Simulation summary

- tetragonal Al2Cu4Y in I4/mmm: r2SCAN lattice constant a 6.354 Å, lattice parameter c 5.106 Å, density 6.396 g/cc, mean nearest-neighbor separation 2.508 Å, average distance between Al and its 10 nearest neighbours 2.622 Å
- cubic MoTa3 in Fm-3m, neutral vacancy on the Ta sublattice (V(Ta)) (next to 4 Mo and 4 Ta), supercell size: 32 atoms, chemical potential limit: Ta-rich: SevenNet-0 (machine-learned potential) formation energy E_f 2.4 eV
- hexagonal Fe2Mo in P63/mmc: PBEsol (remark: doubtful) DOS near E_F (about ±0.4 eV) 1.215 states/eV per atom, spin polarisation near the Fermi level 9.58 %, largest single-site spin moment (m_max) 1.006 Bohr magnetons
- triclinic AsInK in P-1: AFQMC atomisation energy per atom 2.650 eV per atom
- Hg2SSe in I-42d: MACE-MPA-0 (machine-learned potential) arithmetic mean of the Voigt and Reuss shear moduli 13.35 GPa, polycrystalline Young's modulus (Hill) 36.32 GPa, c11 52.40 GPa, c12 39.07 GPa, c13 38.98 GPa, c33 52.09 GPa
- monoclinic PbSSeSn in Pm, neutral Pb-on-Sn antisite (Pb(Sn)) (next to 3 Se), 32-atom simulation cell, with respect to the elemental phases: rVV10 formation energy E_f 0.0 eV
- cubic GeIrMnRu in F-43m, (110) face, 4.2 Å thick film: PBEsol E_vac − E_F 4.7 eV
- AlB2-type chromium diboride, P substitutional on B (P(B)), doped with 25% phosphorus: HSE06 DOS near E_F (about ±0.4 eV) 0.147 states/eV per atom, spin polarisation near the Fermi level -25.95 %, net spin magnetic moment per cell 5.954 Bohr magnetons, largest single-site spin moment (m_max) 3.047 Bohr magnetons